Computed values

[PET-OMat-S (machine-learned potential)] Co2 Hf3 Si4 (C2/m): ΔE_f = -0.76 eV per atom
[optB88-vdW] Ba8 Bi5 Se1 (I-4): mean density of states in a window of roughly ±0.4 eV centred on E_F = 0.653 states/eV per atom
[PET-OMAD-S (machine-learned potential)] Bi1 P1 Sb2 Sn2 Zn2 (C2): atomic volume = 29.1 Å3/atom
[HISS] Ca1 Mo1 O6 Sc2 (R3), hydrogen-for-oxygen substitution (4-fold site), site fraction 1/24 (remark: doubtful): computed widest gap in the density of states around E_F = 2.594 eV
[DFT (PBEsol)] Sr3In2P4 (Pnnm): computed minimum direct band gap = 0.583 eV
[DFT (PBEsol)] Mn5 Nb6 Ru1 (001) (Immm), film thickness 12.9 Å: average distance from each atom to its closest neighbor = 2.559 Å, film thickness t from the outermost nuclear positions = 10.90 Å, minimum interatomic distance = 2.430 Å
[DFT (PBEsol)] Pt8 V1 (110) (I4/mmm), film thickness 11.7 Å: WF = 5.53 eV
[vdW-DF3-opt2] C4 Hf3 N2 Zr3 (P-3m1), oxygen-for-nitrogen substitution, site fraction 1/6: mean density of states in a window of roughly ±0.4 eV centred on E_F = 0.200 states/eV per atom
[HSE06 hybrid DFT] Cu2 K1 Na1 Te2 (11-20) (P-3m1), film thickness 8.8 Å: computed minimum direct band gap = 2.419 eV
[DFT (PBEsol)] Ta2W2VC5 (I4/mmm): atomic volume = 10.3 Å3/atom
[PET-OMAD-S (machine-learned potential)] Al1 Au1 Ca1 (P-62m): wavenumber of the lowest-lying optical phonon at the Brillouin zone centre (negative if imaginary) = 62.37 1/cm
[HSE12] Sr4O3F2 (C2/m), (001) surface, 15.3 Å film: EA = 0.88 eV